Calculated properties

compound & space group & theory & E_f [eV/atom] \\
\hline
cubic CuBeCr4Se8 & F-43m, No. 216 & DFT-r2SCAN & -0.78 \\
tetragonal TiVPd & P4/nmm, No. 129 & DFT-r2SCAN & -0.37 \\
tetragonal NiGaCrO4 & P4122, No. 91 & r2SCAN+U & -2.03 \\
tetragonal Sr3Au2 & P4/mbm, No. 127 & DFT-r2SCAN & -0.67 \\
hexagonal BaMg3Ag2 & P6/mmm, No. 191 & DFT-r2SCAN & -0.20 \\
orthorhombic Ca2Pd4Ge3 & Cmce, No. 64 & DFT-r2SCAN & -0.71 \\
monoclinic C10H6N2O4 & C2/c, No. 15 & r2SCAN+rVV10 & -0.17 \\
CaIrAs & I41md & DFT-r2SCAN & -0.86 \\
Zr2MoNi & P4/mmm & DFT-r2SCAN & -0.18 \\
orthorhombic La6Co2Cu & Immm, No. 71 & DFT-r2SCAN & -0.03 \\
tetragonal Pt2Cu3Au & P4/mmm, No. 123 & DFT-r2SCAN & -0.14 \\
trigonal AlCrF6 & P-31c, No. 163 & r2SCAN+U & -3.44 \\
trigonal Rb2GdTbTe4 & P-3m1, No. 164 & r2SCAN+rVV10 & -1.64 \\
HfTaNbIr & F-43m & DFT-r2SCAN & -0.48 \\
Sc13Zr3 & Amm2 & DFT-r2SCAN & 0.00 \\
tetragonal MgAg4Zn4 & I4/mmm, No. 139 & DFT-r2SCAN & -0.06 \\
tetragonal CsK2Cd2Cl7 & I4/mmm, No. 139 & r2SCAN+rVV10 & -1.89 \\
orthorhombic SrSnOTe & Pbcm, No. 57 & r2SCAN+rVV10 & -1.67 \\
orthorhombic Cs2BaCdBi2 & Pmc21, No. 26 & r2SCAN+rVV10 & -0.71 \\
barysilite Pb8MnSi6O21 & - & r2SCAN+U & -2.33 \\
La3Pt2 & R-3 & DFT-r2SCAN & -1.05 \\
Pt4Cu5Ag & Pmmm & DFT-r2SCAN & -0.12 \\
La3Sb & Pm-3m & r2SCAN+rVV10 & -0.75 \\
Zr5Mn4Rh & P4/mmm & DFT-r2SCAN & -0.17 \\
Ca2La2RhPt2 & C2/m & DFT-r2SCAN & -0.86 \\
NiGa2Al6 & P-62m & DFT-r2SCAN & -0.16 \\
tetragonal HfNiRhZn & I-4m2, No. 119 & DFT-r2SCAN & -0.62 \\
cubic Cs2PbMnCl6 & Fm-3m, No. 225 & r2SCAN+U+rVV10 & -1.87 \\
Y6Te3Se2S & C2/m & r2SCAN+rVV10 & -1.86 \\
tetragonal YMg4Pt15 & P4/mmm, No. 123 & DFT-r2SCAN & -0.70 \\
lead feldspar (PbAl2Si2O8) & C2/c, No. 15 & DFT-r2SCAN & -2.90 \\
monoclinic Pd8Au3 & C2/m, No. 12 & DFT-r2SCAN & -0.06 \\